Calculated properties

formula	symmetry	system	method	remark	result
InSc3N4	I4/mmm	-	DFT-HSE06	-	calculated bandgap energy 1.6 eV
LiBrF6	R-3m	-	DFT-HSE06	doubtful: two programs disagree under PBEsol	calculated bandgap energy 4.8 eV
AuLa2LiO2Te2	P-4m2	-	DFT (LDA)	-	volume per atom 20 Å³ per atom
CaGeF4	Amm2	-	PET-MAD-S 1.6 (machine-learned potential)	-	polycrystalline shear modulus in the Voigt-Reuss-Hill approximation 30.91 GPa; E_Hill 80.41 GPa; Poisson's ratio (Hill) 0.301; speed of sound (longitudinal, polycrystalline) 5.438 km/s; shear sound speed (polycrystalline) 2.903 km/s; Debye temperature derived from elastic moduli 398.3 K
Sb2O3	P21/c	(010) biaxial strain, ε = -2.4%	PET-OMat-S+D3(BJ) (machine-learned potential)	-	lowest zone-centre optic mode frequency (negative when imaginary) 23.40 cm^-1
Sr2TeH2	I4/mmm	-	MS2	-	directional harmonic mean hole mass ⟨1/mh*⟩⁻¹ 0.643 m₀
CdPb4S3Se2	I4mm	-	DFT-r2SCAN	-	CBM effective mass 0.21 m₀
AlAgCd2Te4	I-42m	-	DFT-r2SCAN	-	elastic stiffness c13 37.49 GPa; elastic stiffness c33 55.35 GPa; elastic stiffness c44 21.64 GPa; Poisson's ratio (Hill) 0.340; speed of sound (longitudinal, polycrystalline) 3.427 km/s; shear sound speed (polycrystalline) 1.688 km/s
Nb2Ga	I4/mmm	-	WC	-	volume per atom 17 Å³ per atom
Au4Pd6LaSr	Immm	-	r2SCAN+SOC	-	formation energy referenced to the P6/mmm phases of SrPd3Au2 and LaPd3Au2 -6.070 meV/atom
WPdNi2Ge2	P4mm	-	DFT-r2SCAN	without LO-TO splitting	top zone-centre optical mode 284 cm^-1
NbW2B2	P4/mbm	-	DFT-HSE06	-	calculated bandgap energy 0.0 eV
VNb5CN5	P3m1	-	DFT-r2SCAN	-	DOS within ~0.4 eV of EF 0.300 states/eV per atom
Mg4Hg2SeTe5	P3m1	-1.6% uniaxial deformation along [11-20]	DFT-r2SCAN	without LO-TO splitting	top zone-centre optical mode 301 cm^-1
Zn2Pt4ScYSr2	C222	-	DFT (LDA)	-	DOS within ~0.2 eV of EF 0.460 states/eV per atom
Ti3ZrTe8	R-3m	-	r2SCAN+rVV10	doubtful: it includes the strain energy of another functional's geometry	formation energy -0.9 eV per atom